formula	method	remark	formation energy when neutral (from bcc Nb, Cl2 gas, bcc Mo and α-S) [eV]
paired Nb_Mo and Cl_S substitutionals at adjacent sites in free-standing monolayer 2H-MoS₂	r²SCAN+rVV10	not checked against measurements	-1.13